Computed values

Q: What does PET-OMAD-S (machine-learned potential) give for AlIn7P3Sb5 in P3m1, no. 156 (ε_biax = +2.4% in the (0001) plane, all other strains zero)?
A: The E(ε) − E(0) is 11.21 meV/atom and the average in-plane stress (tensile positive) is 2.376 GPa.

Q: What does LDA give for Ba2Cl2O in Cmmm, no. 65?
A: The electron band mass is 0.56 m_e.

Task: estimate the SevenNet-l3i5 (machine-learned potential) result for CoNi6Pt in P4/mmm, no. 123.
Answer: enthalpy of formation -0.02 eV/atom

Q: What does GGA-PBEsol give for InSn in C2/m, no. 12?
A: The mean distance d_avg of the 12 nearest atoms from the Sn site is 3.330 angstrom.

Q: What does PET-OMAD-S (machine-learned potential) give for PdAu in R-3m (-1.5% biaxial strain in the (10-10) plane, other dimensions held)?
A: The E(ε) − E(0) is 9.085 meV/atom and the average in-plane stress (tensile positive) is -6.469 GPa.

Q: What does GGA-PBEsol give for GaInO6Sc2 in R3, no. 146 (-2.25% (0001) biaxial strain) (remark: doubtful)?
A: The orientationally averaged effective hole mass (harmonic average) is 3.709 m_e and the E(ε) − E(0) is 14.16 meV/atom.

Q: What does LDA give for a 2D sheet of Cd2SSe (remark: doubtful)?
A: The E_vac − E_VBM is 5.06 eV.

Q: What does MACE-MPA-0 (machine-learned potential) give for Al2As3Ga3N2 in R3m, no. 160 (-1.5% uniaxial deformation along [0001])?
A: The E(ε) − E(0) is 1.850 meV/atom and the uniaxial tensile stress (negative in compression) is -2.164 GPa.

Q: What does revPBE give for a 2D sheet of Hf2S10Ti2Zr?
A: The orientationally averaged effective hole mass (harmonic average) is 0.214 m_e.

Q: What does GGA-PBEsol give for FeO3SSc2 in P-6m2, no. 187 (ferromagnetic order)?
A: The density of states within about 0.4 eV of the Fermi energy is 0.281 states/eV per atom, the spin polarization ratio near the Fermi energy is -75.42 % and the maximum local spin moment is 3.110 μ_B.

Q: What does GGA-PBEsol give for GeO8Si2Sn in P2/m, no. 10 (ε_biax = +1.5% in the (001) plane, all other strains zero)?
A: The average nearest-neighbour interatomic distance is 1.848 angstrom, the shortest bond length from Ge to its first coordination sphere is 1.913 angstrom and the distance from Ge to its farthest first-shell neighbor is 1.939 angstrom.

Task: estimate the GGA-PBEsol result for a sheet of TaWS4 (+1.5% uniaxial strain in its plane, at right angles to a shortest lattice vector) (remark: without LO-TO splitting).
Answer: top zone-centre optical mode 396 1/cm

Q: What does PET-MAD-S 1.6+D3(BJ) (machine-learned potential) give for cubic perovskite CaCl3Cs (remark: without LO-TO splitting)?
A: The top zone-centre optical mode is 284 1/cm.

Q: What does PBE+D3(BJ) give for S3SnTeW in P3m1, no. 156?
A: The volume per atom is 21.0 Å³/atom.

Q: What does MACE-MPA-0 (machine-learned potential) give for Hf4N7Zr3 in R-3m, no. 166?
A: The volume per atom is 11.9 Å³/atom.

Q: What does LDA give for HfSi2CGe2 in P3m1?
A: The density of states within about 0.2 eV of the Fermi energy is 0.427 states/eV per atom.